hexagonal ruthenium (P63/mmc, No. 194), Cu_Ru + N_i defect complex, supercell of 96 sites, pair distance 2.02 Å, 2 shared host neighbours, N with 5 neighbouring Ru / RPBE on rescaled r²SCAN geometries (remark: not checked against measurements) / binding energy (positive if they attract) 0.266 eV
reaction Rh(EtCp)(cod)* → Rh(cyclo[CH2CH2CHCHCH2CHCHCH])(EtCp)* + H* on Rh(111) precovered with 5.7 NH per nm², 1.57 nm² cell, cod: 1,5-cyclooctadiene / RPBE//rev-vdW-DF2 (remark: the reactant is unbound in this method, so this means little) / activation barrier from the adsorbed reactant 1.98 eV
adsorbate-free hexagonal-phase La2O3(0001), ordered monolayer of the sulfonic acid C10H5F17O3S (R-SO3H → RSO3* + H*, R = 1H,1H,2H,2H-perfluorodecyl, H* on a surface anion), surface density 2.99 molecules per nm², 2 in each cell / r²SCAN+rVV10 on rev-vdW-DF2 geometries (remark: this kind of calculation missed its lab check; such changes were mostly too negative; includes a rearrangement of the surface) / change in work function on coating (the step in the vacuum level, with no band bending) -0.41 eV
aqueous cleavage of the Si-C bond of Si(OH)F2-CH2SiH3 (a cluster model of SiC or SiCO) by HF with H3O⁺, explicit solvation by 3 extra waters, 1 molar etchant in preassociated form, associative channel / PBE0-D3(BJ)/SMD//B3LYP-D4 (remark: this method missed its lab check) / Gibbs energy barrier at 25 °C (largest rise from the reactants or any minimum reached first) 148.7 kJ/mol / log10 of the Eyring rate per bond in s⁻¹ (25 °C, 1 mol/L of preassociated etchant) -13.3
reaction Cu(P(CH3)3)(Cp)* → Cu(Cp)* + P(CH3)3* on Al-terminated θ-CuAl2(001) precovered with 3.3 (Cp) per nm², lateral cell area: 1.83 nm² / rev-vdW-DF2 (remark: the barrier may be far too high, as the path may not begin at the reactant's lowest pose; the layer rearranges into a higher form than its reference, and a lower one may exist; the search may have missed a lower arrangement of the layer) / Cu-P distance in the transition state (breaking bond) 3.66 Å / magnitude of the transition state's imaginary frequency (rigid slab) 34 cm-1 / net Bader charge on the adsorbate in the transition state -0.98 e / zero-point correction to the forward barrier -0.01 eV
paraguanajuatite (bismuth selenide), In_Bi center, chemical potentials referenced to the elemental phases / r²SCAN+rVV10 with HSE06 band edges (remark: not checked against measurements) / formation energy with Fermi level in mid gap -0.47 eV / most stable charge with Fermi level in mid gap 0.00 e
surface-fluorinated β-Ga2O3(010), 11.6 F nm⁻², ligand transfer F* + CH3COCl → Cl* + CH3COF, which hands Cl to a top Ga atom (originally bonded to 3 F and 2 O), A = 1.37 nm² per surface cell / HSE06-D3(BJ)//r²SCAN+rVV10 (remark: not checked against measurements; the surface is metastable, as it has a lower form) / energy of the most strongly bound state found (relative to the separated reactants) -1.62 eV
SiH3N(CH3)2 adsorbed on Si-terminated C54-TiSi2(111) precovered with 3.7 N(CH3)2 per nm², 1.36 nm² cell / rev-vdW-DF2 (remark: this method missed its lab check on clean surfaces; an adsorbed state may be short-lived; it may split as it lands) / adsorption energy (negative if bound) -0.40 eV
a 3-atom Au cluster on W(110), with half a layer of O in threefold hollows (2×1), unreacted with the surface / GGA-PBEsol (remark: the same calculation in r2SCAN+rVV10 missed its lab check) / energy of the heaped or upright form less the flat-lying form 0.74 eV
amorphous Ga-Zn oxide (Ga:Zn = 2:1), O atom (bonded to 2 Ga and 1 Zn; 2.94 Å from the defect) at interstitial H (charge -1; as a hydroxyl; nearest metals Ga at 2.4 Å, Zn at 2.5 Å, Ga at 2.7 Å, Zn at 2.8 Å and Ga at 2.9 Å) / LAK on r²SCAN geometries (remark: such values missed their lab check; a learned potential made the glass; metals trap two of the electrons; includes a lasting rearrangement of the glass) / quadrupole coupling C_Q of ¹⁷O 4.54 MHz
α-cristobalite SiO2(101) slab bearing 4.9 single silanols (≡Si-OH) per square nanometer of surface, band of the C-C stretch of CH3 bonded to C (mixed with the Si-O stretch of O bonded to C and Si; O-C stretch of CH2 bonded to C and O; one mode per cell) at the reacting site after the step O-H* + SiMe3(OEt) → O-SiMe2(OEt)* + CH4, A_cell = 1.6 nm² / rev-vdW-DF2 (remark: such values missed their lab check in r2SCAN+rVV10; the product may have lower forms) / harmonic wavenumber 915 cm-1
one Zr atom on free-standing monolayer h-BN with a four-atom hole (one N and its three neighbours) whose 6 rim atoms each carry one H, where it lands / r²SCAN+rVV10 / Bader charge of Zr 0.39 e / Hirshfeld moment of Zr 3.08 μB / net spin moment 4 μB / shortest Zr-N distance 2.50 Å / shortest Zr-B distance 2.57 Å
surface reaction Co(CH2CHCH2)(CO)3(a) → Co(CH2CHCH2)(CO)2(a) + CO(a) on Si-terminated CoSi2(111) with Co preadsorbed at 6.1 atoms nm⁻², lateral cell area: 1.49 nm² / harmonic transition-state theory on rev-vdW-DF2 (remark: this method missed its lab check on clean surfaces' barriers; the barrier may be far too high, as the path may not begin at the reactant's lowest pose; may be too fast, as any rise to the separated fragments isn't counted) / log10 of the reaction probability per collision from the gas (300 °C) 0.0
amorphous Al2O3 with 7.2 F per nm², O atom (bonded to C, and to Al of the surface) of intact adsorbed W(CO)6, coverage 0.90 per nm² / HSE06 ΔSCF on r²SCAN+rVV10 geometries (remark: its lab check passed, but had no case like this; one small patch, and a learned potential made the glass; the surface is metastable, as it has a lower form) / core-level O 1s binding energy (from the vacuum level of the adsorbate-free surface, calibrated to one measured line) 540.32 eV / core-level O 1s binding-energy shift (relative to the substrate's own line) 2.60 eV
monoclinic IGZO (P2/m, No. 10), W_In center, Ga and Zn ordered in rows, charge +2, spin 1/2, on the In site with 6 O at a mean 2.19 Å, about Ci symmetry, nucleus: In with 6 O at 2.13 to 2.29 Å, 3.35 Å from the atom with the most spin, mean of 2 alike / DD-PBE0 on HSE06 geometries (remark: sensitive to the k-mesh; the isotropic part lacks core polarization) / isotropic ¹¹⁵In hyperfine coupling a 367 MHz / axial ¹¹⁵In hyperfine coupling b (A∥ = a + 2b) 5.45 MHz
amorphous In-Ga-Zn oxide (In:Ga:Zn = 2:1:1), In atom (bonded to 7 O; 3.69 Å from the defect) at an O vacancy holding one H (charge +1; as H on metal; the missing O was bonded to 1 In and 2 Ga; nearest metals Ga at 1.7 Å, Ga at 2.2 Å, In at 2.3 Å, In at 3.0 Å and Zn at 3.4 Å) / LAK on r²SCAN geometries (remark: such values missed their lab check, which had only other elements; a learned potential made the glass; the sign means little, as η is near 1) / quadrupole coupling C_Q of ¹¹⁵In -251 MHz
adsorbed Re monomer on clean NiSi(010) (Miller indices referred to the Pnma cell with shortest edge b) / transition-state theory on RPBE with r²SCAN+rVV10's prefactor (remark: the same calculation in r2SCAN+rVV10 missed its lab check on barriers; probably depends on the cell's size; the thin slab distorts; the surface is metastable, as it has a lower form) / rate per path of hopping in the easiest direction (25 °C) 3.7e-28 s⁻¹ / rate per path of hopping in the easiest direction (100 °C) 4.5e-20 s⁻¹ / rate per path of hopping in the easiest direction (250 °C) 7.5e-11 s⁻¹ / rate per path of hopping in the easiest direction (400 °C) 9.7e-06 s⁻¹
Pt2Al3 (P-3m1), free-standing 0.98 nm diameter [2-1-10] nanowire, 20 atoms per repeat, as Al12Pt8, 300 K, current along the wire, by projection on atomic spheres / r²SCAN (remark: partly reconstructed from the ideal cut) / share of the ballistic conductance (on the undercoordinated atoms) 80.0 %
diamond (carbon), Au_C center, net spin moment: 3 μB for charge 0, 2 μB for charge -1 / HSE06 (remark: such values missed their lab check) / relaxation energy (charge 0, from the geometry of charge -1) 0.20 eV / Huang Rhys factor (charge 0, from the geometry of charge -1) 6.6 / effective phonon energy (charge 0, along the 0/-1 configuration coordinate) 30 meV / relaxation energy (charge -1, from the geometry of charge 0) 0.16 eV / Huang Rhys factor (charge -1, from the geometry of charge 0) 5.9 / effective phonon energy (charge -1, along the 0/-1 configuration coordinate) 28 meV
4H-silicon carbide, Ga_Si-P_C associate, 4H polytype, charge 0, on the C site with 4 Si at 1.89 Å and the Si site with 4 C at 1.89 to 1.90 Å, atom: C with 3 Si at 1.84 to 1.85 Å and 1 Ga at 1.97 Å, 2.0 Å from the defect / r²SCAN / Bader charge of C (ground state) -2.53 e / change in the Bader charge of C (from the perfect crystal) 0.24 e
O interstitial at the 180° ferroelectric domain wall on (100) in Pca2₁-HfO2, tetragonal-reversed, polar-in-register wall, charge -2, position (0, 0, 0.5) of the non-polar parent unit cell, one defect every 51 Å² of wall / r²SCAN on r²SCAN+rVV10 geometries (remark: not checked against measurements; the interstitial leaves its cage as the wall passes; the defect changes its form as the wall passes; a layer can be half reversed, so the wall's places are only nominal; the extra O can hold its layer partly reversed; the wall slides freely from some places; uncorrected for its images' field, which can attract the wall) / binding energy to the wall (positive if they attract) 0.378 eV
cubic magnesium oxide (Fm-3m, No. 225), N_O-Na_Mg associate, q = +1, S = 1/2, approximate Cs symmetry / PBEsol on HSE06 geometries (remark: this charge is never the stable one) / net spin on all the Mg atoms 0.05 electrons / net spin on all the N atoms 0.65 electrons / net spin on all the Na atoms 0.00 electrons / net spin on all the O atoms 0.30 electrons
rhombohedral barium titanate, Br_O center / r²SCAN / distance from the Br atom to its nearest neighbour, Ti (charge +1) 2.39 Å / displacement of the Br atom from the lattice site (charge +1) 0.06 Å
O vacancy with added H and OH near the interface of nitrided SiO2 on the polar faces of 4H-SiC, d = 0.9 Å into nitrided a-SiO2, interface 1 (4H-SiC Si face, (0001)) / HISS (remark: one site in one model; shallow levels aren't counted; a lower structure may be missing) / stable charge with the Fermi level at the VBM of 4H-SiC 2 e / stable charge with the Fermi level at the CBM of 4H-SiC 0.00 e
overall reaction 4 IrF6(g) + 10 SiH4(g) → Ir4Si5(s) + 5 SiF4(g) + 18 H2(g) + 4 HF(g) / CCSD(T) with measured sublimation enthalpies and rev-vdW-DF2's formation energy of the solid / reaction enthalpy at 298 K -66.30 eV
Re adatom on a freestanding 2H-WSe2 monolayer / HSE06 (remark: the same atoms are lower as another defect; a hybrid suits the metal reservoir poorly; not checked against measurements) / formation energy when neutral (from hcp Re) 6.09 eV
vacancy-compensated Tb-doped Pca2₁ ZrO2, Tb on 12.5% of cation sites and vacancies on 3.12% of O sites, fully relaxed, single Zr28Tb4O62 SQS / LDA (remark: a more distorted form of the stress-free polar phase is lower) / mean static permittivity (at fixed strain) 29.4 / static permittivity along the long axis a (at fixed strain) 20.7 / static permittivity along b (at fixed strain) 26.3 / static permittivity along the polar axis c (at fixed strain) 41.1
InAl3P4 (P-43m), Co on Al's site, an ordered alloy / r²SCAN (remark: this charge state isn't settled) / Bader charge of the Co atom (defect charge 0) 0.56 e
a-Si3N4 with 4.3 NH2/nm² and 4.3 NH/nm², etch step (*N)3SiF + HCl(g) → (*N)2SiClF + *NH (HCl breaking the Si-N back bond), site: Si, initial bonds: F 1.61 Å, N 1.74 Å, N 1.74 Å, N 1.75 Å, bond broken: 1.74 Å, cell area: 1.16 nm² / HSE06-D3(BJ)//r²SCAN+rVV10 with a ωB97M-V cluster correction (remark: not checked against measurements; a proton is already shared or passed in the adsorbed state; one patch of a glass that a learned potential made; one site of one small amorphous model; the surface is metastable, as it has a lower form) / adsorption energy before reaction (negative if bound) -0.99 eV
a-InGaZnO (In:Ga:Zn = 10:1:1), O atom (of a hydroxyl; neighbours In at 2.10 Å (which has 6 O), In at 2.26 Å (6 O), In at 2.32 Å (5 O); H at 0.975 Å; 0.98 Å from the defect) at two interstitial H from a split H2 (charge 0; as one H on metal and a hydroxyl; the metals nearest to either H are In at 1.9 Å, In at 2.0 Å, In at 2.5 Å, In at 2.6 Å and In at 2.7 Å) / r²SCAN ΔSCF (remark: a learned potential made the glass) / core-level O 1s binding-energy shift (relative to its element's mean in the defect-free film) 1.73 eV
Ge(111) surface with each topmost Ge atom bonded to one H atom, etch step (*Ge)SiBr3 + HCl(g) → *GeH + SiBr3Cl(g) (HCl breaking the last Si-Ge back bond), 1.25 nm² slab model / HSE06-D3(BJ)//r²SCAN+rVV10 (remark: its k-points omit Γ, so the gap may be too wide) / lowest unoccupied level of the slab (after the step, with any gaseous product gone, relative to vacuum) -3.05 eV
cubic trinickel silicide (Pm-3m, No. 221), Bi_Ni center, rich limits from the elemental reference phases or the onset of spontaneous vacancy formation, neglecting secondary compound phases / RPBE on r²SCAN geometries (remark: not checked against measurements) / solution energy (Ni-rich, Bi from bulk Bi) 3.89 eV / solution energy (Si-rich, Bi from bulk Bi) 3.32 eV